Crystal	Space group	System	Method	Result
CrNpCl6	No. 12	-	r2SCAN+U+rVV10	calculated VBM–CBM gap 0.19 eV
Na3Ca2AuO6	C2/m	-	r2SCAN	ΔE(VB1–VB2) 0.16 eV
Zr2TiAgC	No. 123	-	r2SCAN	C11 324 GPa; C12 55.0 GPa; C13 68.9 GPa; C33 305 GPa; C44 81.5 GPa; C66 76.0 GPa
Nb4NiGa	No. 124	-	r2SCAN	shear modulus 105 GPa; elastic modulus (E) 264 GPa; Poisson's ratio σ 0.26; crystal density 8.46 g/cc; hydrostatic bulk modulus 186 GPa; universal elastic anisotropy (AU) 0.06
KPb2InBr6	No. 146	-	HSE06	calculated smallest direct gap 3.39 eV; calculated band gap with SOC 2.19 eV; calculated smallest same-k valence-to-conduction gap with SOC 2.24 eV
WMnFe4	F-43m	-	r2SCAN	D(EF) 0.60 per eV per atom
ZrTa5	No. 65	-	r2SCAN	λ at the reflectance dip 520 nm; reflectivity at the dip wavelength 35 %
Nb2NiP	No. 11	-	r2SCAN	ε′(633 nm) 5.4; imaginary dielectric function ε2(633 nm) 23
SrBiVO5	P-1	-	HSE06	calculated VBM–CBM gap 4.03 eV
MnSnWO6	No. 163	-	r2SCAN+U	EFG tensor eigenvalue Vzz for Mn 1.05 ×10²¹ V/m²; η of the EFG at Mn 0.00; Mn quadrupolar coupling magnitude 8.35 MHz; highest Mn NQR frequency 2.50 MHz; EFG tensor eigenvalue Vzz for Sn 4.34 ×10²¹ V/m²; η of the EFG at Sn 0.00
K6Na3AlSb4	No. 194	-	r2SCAN+rVV10	electron mass m* in the basal (ab) plane 0.20 m_e; electron mass parallel to the c-axis 0.60 m_e
SrH2BrF8	No. 2	-	r2SCAN	average electron effective mass 37.00 m_e
Ba12Ir2Au5	No. 12	193Ir Mössbauer spectrum	r2SCAN	isomer shift (IS) at the Ir site relative to Ir metal 3.23 mm/s
Ba4Fe3O10	No. 139	-	r2SCAN+U	minimum Fe–O interatomic distance 1.91 angstrom; minimum Ba–O interatomic distance 2.71 angstrom
Mn4GeSiC2	No. 187	-	r2SCAN	D(EF) 0.078 per eV per atom
CaY2Rh3	No. 123	-	r2SCAN	EFG tensor eigenvalue Vzz for Ca -0.37 ×10²¹ V/m²; η of the EFG at Ca 0.00; Ca quadrupolar coupling magnitude 0.367 MHz; highest Ca NQR frequency 0.079 MHz; EFG tensor eigenvalue Vzz for Y 0.78 ×10²¹ V/m²; η of the EFG at Y 0.00